Computed values

According to GGA-PBEsol, the (110) facet of AgAu2CuSn2 (Cmme) (10.6 Å film) has a vacuum work function of 4.4 eV.

At the HSE level, La substituting for Ba (9-fold site) in Ba3MnSb2O6 (P-3) (1 in 9) shows a net spin magnetic moment per cell of 13.85 μB and a max. atomic spin moment ms of 4.319 μB.

At the r2SCAN+D3(BJ) level, a neutral nitrogen-site vacancy (site 2 of 7) in Al4Ga4N7P (Cm) (32-atom cell) shows a calculated energy gap between occupied and unoccupied states of 0.000 eV.

At the DD-r2SCANH level, Ba2CaO6U (P2_1/c) shows a calculated width of the largest electronic gap close to EF of 5.094 eV and a calculated energy gap between occupied and unoccupied states of 5.094 eV.

According to HSE12s, Cu2GaGeLa (I4mm) has a DOS near EF (about ±0.4 eV) of 0.312 states/eV per atom.

At the HSEsol level, the (11-20) facet of Ag4AuIn (P3m1) (7.4 Å film) shows a vacuum work function of 4.3 eV.

According to r²SCAN, Ag3S6ScY2 (P31m) has a polycrystalline shear wave velocity of 1.989 km s⁻¹ and a Debye temperature derived from elastic moduli of 236.8 K.

At the r²SCAN level, a sheet of HfSTe shows a lattice parameter a of 3.834 Å, a unit-cell parameter b of 6.582 Å, an avg. NN distance rNN of 2.650 Å, a height difference Δz between the highest and lowest atoms of 3.626 Å and an average distance from Te to its 3 nearest neighbors of 2.902 Å.

At the GGA-PBEsol level, a substitutional barium impurity at the calcium site in Ca2PtRh3 (R-3m) (1 in 8) shows a substitutional energy of 1.1 eV.

According to GGA-PBEsol, the (010) surface of La4AuBr5 (C2/m) (4.1 Å film) has a surface energy γ of 0.5 J/m2.

At the mBEEF level, Ir3RhV12 (Fm-3) shows a DOS near EF (about ±0.4 eV) of 0.760 states/eV per atom.

At the WC level, Ag substituting for Pt in PtGe2 (Pnnm) (1 in 8) shows a DOS near EF (about ±0.4 eV) of 0.340 states/eV per atom.

According to r²SCAN, Si substituting for Al in FePdAl2 (P4/mmm) (1 in 16) has a lattice parameter a of 2.932 Å, a c lattice constant of 5.879 Å, a mean distance between the dopant and its 9 nearest neighbours of 2.514 Å and a ΔV/V (per-atom volumes) of -0.535 %.

At the r²SCAN level, ordered RuCoSi0.75Ge0.25 (Pm) shows an atomic volume of 12 Å³/atom.

According to r2SCAN+D3(BJ), a substitutional iodine impurity at the tellurium site (next to 3 W) in ordered W0.5Mo0.5SeTe (Pmm2) (1 in 8) has a substitutional energy of 1.0 eV.

At the HSE level, the (110) surface of CaLaAgTe3 (P21/m) (7.7 Å film) shows a CBM depth below vacuum of 3.1 eV.

At the MACE-MPA-0 (machine-learned potential) level, a substitutional oxygen impurity at the selenium site in S2Sb2Se (R3m) (1 in 7) (remark: doubtful: it includes the strain energy of another functional's geometry) shows a substitutional energy of -1.5 eV.

According to TM, a neutral molybdenum-site vacancy in MgMoO6Sc2 (R3) (40-atom cell) has a net spin magnetic moment per cell of 2 μB and a max. atomic spin moment ms of 0.545 μB.

According to PET-OMat-S (machine-learned potential), HfTa5W6 (Immm) has a polycrystalline shear modulus in the Voigt-Reuss-Hill approximation of 56.73 GPa, a Hill-averaged Young's modulus of 156.8 GPa, a VRH Poisson's ratio of 0.382, a longitudinal sound speed in the polycrystalline material of 4.114 km s⁻¹, a polycrystalline shear wave velocity of 1.801 km s⁻¹ and a Debye temperature derived from elastic moduli of 234.1 K.

At the GGA-PBEsol level, a neutral germanium-site vacancy (site 2 of 5) in Ge5Si (P2_1) (24-atom cell, Si-rich) shows an energy of formation of 2.6 eV.

At the r²SCAN level, CuIn2Pd5SbSn (Pm) shows a ρ of 9.482 g cm⁻³, an avg. NN distance rNN of 2.648 Å, a lattice parameter a of 5.522 Å, a unit-cell parameter b of 4.372 Å, a c lattice constant of 7.731 Å and a conventional unit-cell parameter β of 90.40 °.

At the r2SCAN+D3(BJ) level, a substitutional indium impurity at the titanium site (site 2 of 2) in La4O12Ti3 (R-3) (1 in 6) shows a substitutional energy of 7.5 eV.

According to r²SCAN, LiCuIn4P2S4 (Pmn21) has an atomic volume of 23 Å³/atom.

According to AM05, La6Co2Ni (P-31m) (remark: doubtful: it includes the strain energy of another functional's geometry) has a formation energy from the elements of 0.0 eV atom⁻¹.